* ferroelectric LiNbO3 in R3c: LDA energy relative to the R-3c structure -25.14 meV/atom